Crystal & Space group & Case & Functional & Remark & Result \\
\hline
orthorhombic MnNi5 & Cmmm, orthorhombic & on the lattice of TaNi5 & GGA-PBEsol & without LO-TO splitting & highest phonon wavenumber at q = 0 (without LO–TO splitting) 254 1/cm \\
hexagonal KAlGe & P-6m2, hexagonal & - & MACE-MPA-0 (machine-learned potential) & - & K_0 32 GPa \\
CsCl-type IrAl & - & +1.5% biaxial strain in the (110) plane & HSE & without LO-TO splitting & highest phonon wavenumber at q = 0 (without LO–TO splitting) 299 1/cm \\
BaCuSn2 & R-3m & - & GAM & - & average DOS within approximately ±0.2 eV of the Fermi level 0.449 states/eV per atom; mean magnitude of the group velocity on the Fermi surface 6.267 10⁵ m/s \\
In3AlAs2P2 & Fmm2 & - & PET-OMAD-S (machine-learned potential) & - & Debye temperature derived from elastic moduli 278.3 K \\
orthorhombic ordered Zn0.5Hg0.5S & Pmn21, orthorhombic & +1.5% biaxial strain in the (001) plane, other dimensions held & PBEsol+D3(BJ) & - & calculated band gap 0.39 eV \\
tetragonal ordered AuIn0.2Al0.8 & P4/mmm, tetragonal & - & HSE & - & atomic volume 17.4 Å³ per atom \\
tetragonal TaRh2Al & P4/mmm, tetragonal & - & DFT-LDA & - & average DOS within approximately ±0.2 eV of the Fermi level 0.489 states/eV per atom; mean magnitude of the group velocity on the Fermi surface 6.113 10⁵ m/s; shear modulus (VRH average) 119.8 GPa; modulus of elasticity (Hill average) 309.4 GPa; C11 428.7 GPa; C12 134.1 GPa \\